| Compound | Symmetry | Case | Method | Remark | Result |
|---|---|---|---|---|---|
| La2Pt | I4/mcm | - | LDA | - | near-Fermi-level density of states (DOS, window half-width ≈ 0.2 eV) 1.123 states/eV per atom |
| SnSiO4 | Cmmm | +3% biaxial strain in the (010) plane | HSE06+BSE | - | refractive index at λ = 589 nm from the Bethe–Salpeter equation 2.033 |
| AgBr2Li3 | I4/mmm | - | HSE06 | - | V/N 21 A^3/atom |
| CaCdHN | P6_3mc | - | PBEsol | without LO-TO splitting | highest phonon wavenumber at q = 0 (without LO–TO splitting) 1422 cm^-1 |
| Au2Y | I4/mmm | - | r2SCAN+rVV10 | - | near-Fermi-level density of states (DOS, window half-width ≈ 0.2 eV) 0.342 states/eV per atom; avg. Fermi velocity vF 6.909 10⁵ m/s |
| As3BGa2 | P3m1 | - | PBEsol | doubtful: the gap is so narrow that the bands may be crossed or inverted | computed band gap 0.1 eV |
| Al6Nb2Pt3Ta | Cmmm | - | PBEsol | - | near-Fermi-level density of states (DOS, window half-width ≈ 0.4 eV) 0.451 states/eV per atom; maximum zone-centre phonon frequency ω_max of the modelled cell 343.4 cm^-1 |
| GaO2PS | P4mm | - | HSE06+D3 | - | V/N 13 A^3/atom |